Relaxed structures from a DFT study of C on Si's site near the interface of Al2O3 on 4H-SiC(0001)

They can include metastable forms and reference structures, such as a clean host or a free molecule. Learned potentials proposed many of the starting structures, and made any amorphous part.

A periodic cell (Al100C151H8O162Si149, charge +1, net moment 1 μB), relaxed in HSE06:
570
Lattice="10.6706 11.0892 0 -11.5242 11.0892 0 0.2194 0.2714 24.2736" pbc="T T T"
C -3.357 11.876 0.125
C 7.739 11.877 0.129
C -0.783 3.074 0.231
C -3.794 3.737 0.22
C -4.622 6.646 0.23
C 0.426 8.198 0.212
C -5.521 9.618 0.186
C 5.576 9.618 0.188
C -1.208 14.162 0.222
C -4.221 14.826 0.217
C -7.254 15.518 0.185
C 3.846 15.518 0.183
C -5.051 17.736 0.231
C 0.001 19.289 0.211
C 0.046 0.082 0.293
C -7.677 7.507 0.281
C 3.419 7.507 0.282
C -2.429 8.902 0.252
C -8.519 10.47 0.278
C 2.579 10.47 0.276
C -0.379 11.169 0.287
C -6.361 12.598 0.322
C 4.738 12.597 0.324
C -2.855 19.993 0.255
C 2.204 2.328 0.377
C 1.28 5.226 0.373
C -1.647 5.968 0.434
C 1.78 13.416 0.372
C 0.855 16.315 0.367
C -2.075 17.058 0.431
Si -2.501 2.512 0.799
Si -6.368 6.182 0.771
Si 4.728 6.181 0.775
Si -4.212 8.39 0.794
Si 6.884 8.392 0.796
Si -5.049 11.345 0.806
Si 6.048 11.345 0.811
Si -2.926 13.601 0.791
Si -5.927 14.35 0.848
Si 0.449 1.831 0.889
Si -3.376 5.439 0.91
Si 1.693 7.005 0.873
Si -7.186 9.2 0.906
Si 3.911 9.2 0.908
Si -10.233 9.89 0.888
Si 0.866 9.889 0.885
Si -2.105 10.67 0.854
Si 8.99 10.672 0.86
Si 0.025 12.919 0.88
Si 5.171 14.349 0.851
Si -3.804 16.529 0.907
Si 1.267 18.095 0.868
Si 2.625 4.045 1.008
Si -1.194 7.689 0.991
Si -8.044 12.152 0.99
Si 3.054 12.151 0.988
Si 2.2 15.134 1.003
Si -1.62 18.78 0.99
Si -0.401 4.731 1.063
Si -0.826 15.82 1.053
C -2.505 2.513 2.732
C -6.368 6.217 2.709
C 4.728 6.213 2.714
C -4.198 8.429 2.714
C 6.898 8.428 2.717
C -5.061 11.377 2.725
C 6.035 11.376 2.731
C -2.93 13.603 2.722
C 0.483 1.794 2.785
C -3.372 5.463 2.796
C 1.743 6.957 2.78
C -1.224 7.695 2.846
C -7.214 9.197 2.781
C 3.884 9.194 2.783
C -10.191 9.917 2.78
C 0.911 9.915 2.776
C -2.079 10.658 2.752
C 9.014 10.659 2.759
C -8.059 12.138 2.834
C 3.04 12.138 2.832
C 0.061 12.884 2.775
C -5.93 14.349 2.754
C 5.17 14.35 2.756
C 2.185 15.106 2.849
C -3.802 16.551 2.792
C 1.316 18.048 2.775
C -1.651 18.787 2.845
C 2.61 4.015 2.856
C -0.387 4.732 2.893
C -0.811 15.822 2.882
Si -1.237 1.294 3.397
Si -2.109 4.226 3.438
Si -5.086 4.988 3.39
Si 3.04 5.749 3.421
Si -2.945 7.197 3.41
Si -5.918 7.94 3.357
Si 5.179 7.936 3.362
Si -8.918 8.683 3.409
Si 2.182 8.68 3.412
Si -0.8 9.43 3.411
Si -3.785 10.152 3.368
Si 7.308 10.152 3.379
Si -6.759 10.902 3.411
Si 4.338 10.9 3.416
Si -9.775 11.638 3.421
Si 1.324 11.637 3.417
Si -1.658 12.383 3.384
Si -4.637 13.11 3.358
Si 6.458 13.107 3.369
Si -7.618 13.868 3.439
Si 3.481 13.869 3.436
Si -2.532 15.318 3.424
Si -5.514 16.072 3.393
Si 2.614 16.84 3.414
Si -3.372 18.283 3.407
Si -1.234 20.521 3.417
Si 0.903 3.501 3.466
Si 0.054 6.469 3.465
Si 0.479 14.591 3.457
Si -0.373 17.559 3.457
C -1.233 1.293 5.299
C 0.907 3.5 5.343
C -2.097 4.24 5.326
C 3.04 5.73 5.315
C 0.053 6.463 5.341
C -2.946 7.208 5.306
C -5.924 7.944 5.27
C 5.173 7.932 5.275
C -8.913 8.681 5.303
C 2.188 8.674 5.306
C -0.793 9.426 5.294
C -3.785 10.154 5.267
C 7.304 10.151 5.281
C -6.77 10.9 5.3
C 4.324 10.894 5.303
C -9.768 11.635 5.312
C 1.331 11.635 5.305
C -1.653 12.383 5.283
C -4.641 13.113 5.266
C 6.451 13.11 5.278
C -7.626 13.855 5.325
C 3.473 13.858 5.318
C 0.484 14.591 5.332
C -2.517 15.333 5.306
C -5.51 16.067 5.299
C 5.589 16.079 5.289
C 2.614 16.825 5.307
C -0.373 17.555 5.332
C -3.373 18.288 5.3
C -1.233 20.519 5.305
Si 0.474 1.774 5.939
Si 2.616 4.002 5.941
Si -0.383 4.735 5.948
Si -3.376 5.484 5.928
Si 4.747 6.215 5.93
Si 1.761 6.955 5.949
Si -1.233 7.705 5.927
Si -4.226 8.443 5.916
Si 6.873 8.43 5.918
Si -7.203 9.173 5.914
Si 3.897 9.165 5.923
Si 0.912 9.908 5.927
Si -2.075 10.652 5.893
Si 9.004 10.656 5.918
Si -5.057 11.388 5.889
Si 6.029 11.384 5.914
Si -8.056 12.126 5.926
Si 3.041 12.128 5.924
Si 0.054 12.865 5.93
Si -2.939 13.613 5.902
Si 8.147 13.605 5.93
Si -5.914 14.337 5.927
Si 5.184 14.352 5.919
Si 2.193 15.094 5.933
Si -0.805 15.826 5.936
Si -3.799 16.564 5.921
Si 4.321 17.313 5.919
Si 1.333 18.047 5.937
Si -1.665 18.79 5.923
Si 0.474 20.997 5.926
C 0.481 1.77 7.825
C 2.617 3.992 7.83
C -0.382 4.735 7.832
C -3.369 5.498 7.813
C 4.749 6.202 7.825
C 1.76 6.942 7.835
C -1.234 7.711 7.807
C 6.868 8.426 7.808
C -4.237 8.457 7.817
C -7.211 9.181 7.816
C 3.893 9.162 7.82
C 0.919 9.898 7.811
C -2.068 10.649 7.768
C 8.999 10.656 7.804
C -5.05 11.387 7.776
C 6.018 11.38 7.801
C -8.053 12.12 7.82
C 3.042 12.128 7.808
C 0.06 12.864 7.815
C -2.939 13.622 7.78
C 8.143 13.609 7.82
C -5.912 14.321 7.835
C 5.188 14.359 7.808
C 2.195 15.09 7.819
C -0.802 15.826 7.819
C -3.79 16.564 7.805
C 4.322 17.317 7.809
C 1.332 18.04 7.821
C -1.667 18.79 7.801
C 0.471 20.987 7.811
Si -0.816 3.001 8.437
Si -1.661 5.993 8.445
Si -2.521 8.942 8.429
Si 8.571 8.927 8.436
Si -5.51 9.703 8.439
Si -8.507 10.402 8.442
Si 2.619 10.406 8.45
Si -0.361 11.128 8.422
Si -3.338 11.888 8.37
Si 7.708 11.879 8.441
Si -6.326 12.572 8.427
Si 4.752 12.628 8.423
Si -9.33 13.356 8.442
Si 1.772 13.363 8.443
Si -1.232 14.094 8.424
Si -4.205 14.853 8.448
Si -7.193 15.558 8.447
Si 3.905 15.587 8.436
Si 0.908 16.312 8.449
Si -2.086 17.069 8.437
Si 3.037 18.538 8.436
Si 0.038 19.258 8.442
Si -0.812 22.216 8.431
Si 1.329 5.218 8.466
Si -4.646 6.731 8.453
Si 3.468 7.436 8.459
Si 0.476 8.176 8.452
Si 5.597 9.655 8.459
Si 6.885 14.875 8.459
Si -5.064 17.786 8.455
C -3.165 11.945 10.2
C -0.826 2.987 10.317
C -1.647 6.015 10.317
C -4.654 6.781 10.338
C 0.483 8.161 10.348
C 8.563 8.934 10.315
C -2.539 8.959 10.311
C -0.338 11.113 10.307
C 7.683 11.88 10.337
C -6.271 12.432 10.347
C 4.753 12.645 10.295
C -1.234 14.091 10.309
C -7.177 15.499 10.344
C 3.909 15.589 10.332
C -2.073 17.081 10.31
C -5.058 17.773 10.343
C 3.025 18.534 10.331
C 0.038 19.238 10.335
C -0.814 22.201 10.314
C 1.329 5.192 10.376
C 3.463 7.414 10.359
C 5.587 9.646 10.366
C -5.566 9.839 10.374
C -8.537 10.405 10.354
C 2.625 10.415 10.355
C -9.318 13.356 10.356
C 1.781 13.37 10.354
C -4.205 14.866 10.367
C 6.894 14.916 10.377
C 0.912 16.296 10.352
Si 0.463 1.752 10.897
Si -0.422 4.729 10.943
Si 4.773 6.176 10.945
Si -7.294 9.149 10.95
Si 0.925 9.877 10.949
Si -2.063 10.654 10.896
Si 8.981 10.656 10.905
Si 0.057 12.853 10.892
Si -2.95 13.618 10.9
Si 8.123 13.605 10.9
Si -5.869 14.271 10.943
Si 5.199 14.362 10.919
Si 2.208 15.095 10.942
Si -0.822 15.826 10.932
Si 4.335 17.322 10.94
Si 0.435 20.95 10.949
Si 2.628 3.988 10.956
Si -3.329 5.592 11.032
Si 1.752 6.912 10.972
Si -1.248 7.735 10.961
Si 6.869 8.41 10.994
Si -4.241 8.508 11.021
Si 3.884 9.149 10.959
C -5.67 11.202 11.002
Si 5.972 11.381 10.978
Si -8.094 12.11 10.977
Si 3.07 12.153 10.957
Si -3.737 16.619 11.035
Si 1.314 18.006 10.957
Si -1.684 18.804 10.956
O -5.552 11.233 12.284
H 0.507 1.708 12.37
H 4.741 6.142 12.435
H 0.064 12.807 12.368
H 4.295 17.307 12.429
O -0.559 4.667 12.523
O 9.069 10.734 12.539
O -2.037 10.755 12.525
O -0.917 15.769 12.516
O 2.786 4.004 12.637
O -3.152 5.791 12.649
O 1.833 6.87 12.636
O -1.368 7.93 12.61
O 6.905 8.262 12.591
O -4.214 8.365 12.611
O -7.409 9.202 12.594
O 3.75 9.249 12.611
O 0.895 9.694 12.593
O 5.744 11.427 12.607
O -7.915 12.212 12.643
O 3.212 12.25 12.634
O -3.116 13.528 12.551
O 8.016 13.533 12.563
O -5.898 14.233 12.607
O 5.191 14.285 12.59
O 2.36 15.109 12.623
O 1.39 17.953 12.617
O -1.79 18.982 12.609
O 0.425 20.745 12.591
O -3.5 16.769 12.667
Al -3.012 7.461 13.548
Al -6.973 10.75 13.471
Al 4.24 10.828 13.475
Al 3.604 13.998 13.55
Al -7.516 13.998 13.582
Al -3.409 18.527 13.56
Al -1.719 4.066 13.685
Al 2.015 8.504 13.671
Al -0.956 9.46 13.689
Al 9.136 12.125 13.748
Al -1.987 12.164 13.717
Al -2.141 15.268 13.662
Al 1.524 19.533 13.677
Al -1.362 20.522 13.685
Al 6.48 13.457 13.752
Al -4.59 13.567 13.807
Al 2.552 5.434 13.936
Al 2.118 16.489 13.936
O -0.75 2.597 14.135
O -1.231 13.737 14.131
O -0.655 11.145 14.403
O 10.485 11.115 14.399
O -3.642 12.118 14.523
O -3.349 3.783 14.573
O -2.42 8.932 14.612
O -8.414 10.131 14.582
O 2.718 10.145 14.594
O 7.533 12.123 14.602
O -6.375 13.05 14.632
O 4.721 13.055 14.636
O -3.753 14.916 14.612
O -2.831 20.007 14.613
O 3.938 4.399 14.736
O 2.871 7.093 14.727
O 3.504 15.48 14.727
O 2.422 18.159 14.721
O 0.47 8.822 14.773
O 0.023 19.833 14.781
Al 1.062 11.032 14.867
Al -10.016 11.067 14.889
O 1.568 12.748 14.87
O -9.48 12.776 14.876
O 1.27 4.554 14.957
O 0.83 15.628 14.959
Al 0.716 2.806 15.067
O -1.32 5.198 15.062
O -5.968 10.446 15.05
O 5.141 10.486 15.144
Al 0.257 13.878 15.051
O -1.742 16.368 15.055
O -3.454 6.83 15.235
O -3.901 17.929 15.239
Al -3.134 5.146 15.718
Al -4.448 11.18 15.738
Al -3.544 16.271 15.75
Al 6.682 11.193 15.781
Al 0.144 5.491 15.985
Al -0.272 16.58 15.993
Al -7.278 9.611 16.052
Al 3.812 9.629 16.068
Al -2.953 8.394 16.218
Al -6.796 12.498 16.248
Al 4.318 12.468 16.243
Al -3.376 19.49 16.223
Al -7.086 15.501 16.43
Al 4.017 15.478 16.415
Al 2.827 7.178 16.485
Al 2.41 18.252 16.482
O -0.126 2.398 16.64
O 0.959 6.909 16.605
Al 0.364 8.639 16.603
O -10.514 10.692 16.622
O 0.569 10.684 16.623
O -0.585 13.486 16.633
O 0.554 17.98 16.643
Al -0.058 19.704 16.613
O -6.571 8.014 16.813
O 4.517 8.017 16.828
O -8.791 8.89 16.828
O 2.298 8.896 16.844
O -5.3 15.469 16.765
O 5.805 15.465 16.752
O -3.761 10.027 16.869
O 7.365 10.024 16.897
O -5.127 12.478 16.867
O 5.976 12.48 16.894
O -7.616 11.123 16.988
O 3.463 11.133 17.026
O -1.401 8.478 17.149
O -7.482 13.879 17.146
O 3.622 13.863 17.133
O -1.824 19.55 17.159
O -2.211 5.076 17.319
O 3.241 5.547 17.267
O -2.621 16.181 17.327
O 2.83 16.626 17.261
Al 0.243 0.962 17.591
O 0.35 4.714 17.64
Al -0.203 12.044 17.567
O -0.072 15.791 17.64
O -3.811 7.458 17.707
Al -4.68 14.039 17.702
Al 6.426 14.043 17.7
O -4.24 18.546 17.712
Al -1.056 3.577 17.753
Al -9.168 10.445 17.845
Al -1.484 14.666 17.762
Al 1.911 10.451 17.857
O -2.998 13.734 18.092
O 8.11 13.723 18.094
Al -5.473 7.789 18.201
Al 5.621 7.789 18.205
Al 1.878 5.173 18.427
Al -2.466 6.485 18.361
O -9.658 12.185 18.379
O 1.409 12.193 18.381
Al 1.46 16.259 18.418
Al -2.88 17.595 18.37
O -1.457 11.235 18.533
O 0.574 9.071 18.625
O 9.666 11.222 18.55
Al -8.244 13.214 18.598
Al 2.849 13.2 18.575
O 0.157 20.16 18.617
Al -3.973 10.324 18.666
Al 7.119 10.315 18.685
O -5.551 9.489 18.882
O 5.54 9.488 18.89
Al -1.205 9.076 18.978
Al -1.624 20.182 18.987
O -0.448 2.602 19.223
O 2.372 3.561 19.216
O -0.891 13.706 19.235
O 1.952 14.644 19.204
O -8.385 9.982 19.327
O 2.693 9.996 19.346
O -1.287 7.246 19.42
Al 8.722 12.546 19.402
Al -2.38 12.555 19.4
O -5.366 14.557 19.364
O 5.735 14.556 19.361
O -1.704 18.348 19.434
O -5.741 6.468 19.514
O 5.354 6.466 19.516
O -4.158 11.911 19.537
O 6.948 11.905 19.546
O -6.921 12.278 19.478
O 4.172 12.279 19.483
O -2.913 9.314 19.606
O 8.187 9.311 19.617
O 1.69 6.437 19.689
Al -6.785 10.467 19.68
Al 4.301 10.469 19.68
O 1.271 17.525 19.684
O -2.971 5.519 19.766
Al 1.774 8.429 19.843
O -3.394 16.619 19.766
Al 1.354 19.514 19.839
Al -4.627 5.124 19.95
Al -5.05 16.216 19.948
Al 1.008 2.844 20.133
Al 0.586 13.928 20.117
Al -5.61 13.147 20.461
Al 5.483 13.148 20.46
O -7.726 8.128 20.623
O 3.369 8.129 20.619
Al -1.674 6.298 20.926
Al -2.096 17.39 20.932
O -0.897 9.704 20.957
O -1.321 20.796 20.961
Al -6.674 6.892 21.064
Al 4.421 6.893 21.065
O -10.009 12.461 21.054
O 1.087 12.46 21.053
O 0.667 4.185 21.202
O -1.913 12.249 21.202
O 9.187 12.254 21.206
O 0.251 15.27 21.194
Al 1.499 5.816 21.436
Al -2.587 9.194 21.407
Al 8.513 9.192 21.416
O -6.593 10.325 21.442
O 4.504 10.323 21.443
Al 1.079 16.901 21.429
O 1.362 9.095 21.529
Al -0.376 11.354 21.498
Al 10.722 11.356 21.504
O 0.938 20.193 21.521
O 3.417 5.473 21.611
O -7.111 13.645 21.61
O 3.991 13.646 21.612
O 2.996 16.561 21.609
O -0.081 6.848 21.736
O -2.824 7.406 21.71
O -0.499 17.937 21.738
O -3.246 18.495 21.722
O -4.655 5.15 21.785
O -4.323 13.431 21.791
O 6.774 13.432 21.793
O -5.079 16.239 21.784
O -5.375 7.876 21.861
O 5.723 7.876 21.86
O -1.858 4.702 22.021
O -3.838 10.362 21.968
O 7.261 10.362 21.973
O -2.279 15.79 22.017
Al -8.075 9.329 22.052
Al 3.022 9.329 22.053
Al -8.544 12.531 22.143
Al 2.556 12.532 22.136
Al -3.27 12.033 22.383
Al 7.826 12.035 22.385
Al -3.445 3.96 22.526
Al -0.014 8.53 22.535
Al -5.351 9.595 22.494
Al 5.746 9.595 22.495
Al -3.868 15.05 22.523
Al -0.435 19.619 22.532
Al -4.215 6.787 22.574
Al -7.588 15.156 22.627
Al 3.513 15.155 22.625
Al -4.643 17.876 22.576
Al -0.267 4.224 22.748
Al -0.686 15.307 22.738
O -7.57 8.057 23.145
O 3.528 8.055 23.145
O -1.743 9.143 23.128
O -8.34 10.962 23.052
O 2.758 10.963 23.05
O -0.044 11.427 23.149
O -2.165 20.239 23.131
O 2.608 2.816 23.197
O 1.221 5.265 23.234
O -11.139 11.441 23.154
O 2.184 13.904 23.193
O 0.8 16.35 23.227
H -6.168 12.865 23.502
H 4.933 12.864 23.504
H -1.376 6.285 23.619
H -1.806 17.377 23.617
